Within PBE0-D3(BJ)//ωB97X-D3(BJ), gaseous ZrMeCl2 (name: dichloro(methyl)zirconium) (remark: not checked against measurements; a ground state's spin is unsure) is found to have an electron affinity (adiabatic) of 0.99 eV and an anion vertical detachment energy of 1.07 eV. Within PBE0-D3(BJ)//ωB97X-D3(BJ), gaseous AsH2I (name: iodoarsine) (remark: not checked against measurements) is found to have an electron affinity (adiabatic) of 1.32 eV. gaseous Fe(C4H6) (name: (butadiene)iron) was studied in PBE0-D3(BJ)//ωB97X-D3(BJ) (remark: not checked against measurements; a ground state's spin is unsure), where its electron affinity (adiabatic) equals 0.48 eV and its anion vertical detachment energy equals 0.54 eV. gaseous CHF2Cl (name: chlorodifluoromethane) was studied in CCSD(T)//ωB97X-D3(BJ) (remark: not checked against measurements), where its adiabatic electron affinity for forming the anion as weakly bound fragments equals 0.45 eV. Within ωB97M-V//ωB97X-D3(BJ), gaseous CH2CHCFCF (remark: not checked against measurements) is found to have an electron affinity (adiabatic) of 2.39 eV. gaseous SiH3CH2SiHCH3 was studied in ωB97M-V//ωB97X-D3(BJ) (remark: not checked against measurements), where its electron affinity (adiabatic) equals 1.30 eV. gaseous Zn(OH)(iPr-amd) (name: (N,N'-diisopropylacetamidinato)(hydroxo)zinc) was studied in r2SCAN-D4//ωB97X-D3(BJ) (remark: not checked against measurements; the ion is at best metastable; a dipole-bound anion wouldn't show in this basis), where its electron affinity (adiabatic) equals -0.06 eV. gaseous CO2 (name: carbon dioxide) was studied in PBE0-D3(BJ)//ωB97X-D3(BJ) (remark: not checked against measurements; the ion is at best metastable), where its electron affinity (adiabatic) equals -0.46 eV and its anion vertical detachment energy equals 1.21 eV. Within r2SCAN-D4//ωB97X-D3(BJ), gaseous IrCp(C4H6) (name: (butadiene)(cyclopentadienyl)iridium) (remark: not checked against measurements; the ion is at best metastable) is found to have an adiabatic electron affinity EA_ad (anion undergoes rearrangement) of -0.58 eV and a vertical detachment energy (VDE) of the structurally rearranged anion of 1.37 eV. gaseous BO (name: boron monoxide) was studied in ωB97M-V//ωB97X-D3(BJ), where its electron affinity (adiabatic) equals 2.66 eV. gaseous N2F4 (name: tetrafluorohydrazine) was studied in CCSD(T)//ωB97X-D3(BJ) (remark: not checked against measurements), where its adiabatic electron affinity for forming the anion as weakly bound fragments equals 1.90 eV and its vertical photodetachment energy of the anion (loosely associated fragments) equals 4.94 eV. gaseous thd (name: the neutral radical of the 2,2,6,6-tetramethyl-3,5-heptanedionato ligand) was studied in B2GP-PLYP-D3(BJ)//ωB97X-D3(BJ), where its electron affinity (adiabatic) equals 2.89 eV.